Computed values

| compound | space group | theory | volume per atom [Å³ per atom] |
|---|---|---|---|
| Sc5Pd4Pt5ZnSn4 | I-4 | DFT (r2SCAN) | 17.8 |
| orthorhombic Al2CaCu2Mg | #65 | DFT (PBEsol) | 17.9 |